DFT results

Calculations on the (100) surface of Ba2Sr3Pd (Immm) (4.4 Å film) with HSEsol (remark: doubtful: it includes the strain energy of another functional's geometry) yield a surface energy γ of 0.48 J/m².

Calculations on the (10-10) facet of Co5W (P-62m) (15.1 Å thick) with MACE-MPA-0 (machine-learned potential) yield a surface energy γ of 2.94 J/m².

With r²SCAN+SOC, we obtain for the (110) facet of AgAuZr2 (P4mm) (7.4 Å thick) a surface energy γ of 1.59 J/m².

Calculations on the (100) facet of Br4CaTl2 (C2/m) (12.2 Å thick) with DFT-HSE06 yield a surface energy γ of 0.06 J/m².

With DFT-PBEsol, we obtain for the (010) surface of NbW (Amm2) (11.2 Å film) a surface energy γ of 3.61 J/m².

Calculations on the (010) facet of Au2CoPdSn4 (C2/m) (6.2 Å thick) with MACE-MPA-0 (machine-learned potential) yield a surface energy γ of 0.80 J/m².

With DFT-PBEsol, we obtain for the (001) facet of Ca4Rh2Zn3 (C2/m) (13.1 Å thick) a surface energy γ of 0.59 J/m².

Calculations on the (110) facet of CoCr2 (I4/mmm) (8.5 Å thick) with MEAM (force field) yield a surface energy γ of 2.00 J/m².

Calculations on the (11-20) facet of CMn2Zn (R3m) (7.0 Å thick) with DFT-PBEsol yield a surface energy γ of 2.34 J/m².

Calculations on the (11-20) facet of Br6CaCsIn (P312) (3.6 Å thick) with DFT-r2SCAN yield a surface energy γ of 0.14 J/m².

With DFT-PBEsol, we obtain for the (111) facet of Ga2NSc6 (Fm-3m) (5.0 Å thick) a surface energy γ of 1.44 J/m².

With PBEsol+SOC, we obtain for the (001) surface of UPO4Cl (Cmcm) (7.0 Å film) (remark: doubtful: differences from other cells or methods may come from unequal k-meshes, smearings or other settings) a surface energy γ of 0.47 J/m².

Calculations on the (100) facet of Al5Mn2V (I4/mmm) (7.6 Å thick) with DFT-r2SCAN (remark: doubtful: it includes the strain energy of another functional's geometry) yield a surface energy γ of 1.75 J/m².

With EAM (force field), we obtain for the (10-10) facet of Cu3Ti (P6_3/mmc) (9.2 Å thick) a surface energy γ of 1.70 J/m².

Calculations on the (100) facet of HfSiTa (P4/nmm) (7.6 Å thick) with DFT-PBEsol yield a surface energy γ of 2.69 J/m².

With r²SCAN+D4, we obtain for the (010) surface of Cd4ZnSeTe4 (Cm) (6.7 Å film) (remark: doubtful: it includes the strain energy of another functional's geometry) a surface energy γ of 0.38 J/m².

With DFT-PBEsol, we obtain for the (11-20) surface of TiIr2RhAl4 (R-3m) (8.5 Å film) (remark: not the ground state) a surface energy γ of 1.70 J/m².

With DFT-r2SCAN, we obtain for the (001) facet of BaSiTe3 (P-1) (7.9 Å thick) a surface energy γ of 0.22 J/m².

Calculations on the (100) surface of BaAl2Te4 (P4/nbm) (12.7 Å film) with DFT-r2SCAN yield a surface energy γ of 0.21 J/m².

With DFT (LDA), we obtain for the (010) surface of Mg2PdAu6 (C2/m) (7.9 Å film) (remark: doubtful: it includes the strain energy of another functional's geometry) a surface energy γ of 1.47 J/m².

Calculations on the (001) facet of Cl3TlZn (C2/m) (19.4 Å thick) with vdW-DF3-opt1 (remark: doubtful: it includes the strain energy of another functional's geometry) yield a surface energy γ of 0.12 J/m².

With r²SCAN+SOC, we obtain for the (001) facet of B3Nb2 (Cmcm) (9.3 Å thick) (remark: doubtful: it includes the strain energy of another functional's geometry) a surface energy γ of 3.11 J/m².

Calculations on the (10-11) facet of Ca3N2 (P-3m1) (8.9 Å thick) with MS2 (remark: doubtful: it includes the strain energy of another functional's geometry) yield a surface energy γ of 0.76 J/m².

Calculations on the (110) facet of ordered Hf0.2Ti0.8N (I4/mmm) (8.6 Å thick) with AM05 (remark: doubtful: it includes the strain energy of another functional's geometry) yield a surface energy γ of 1.54 J/m².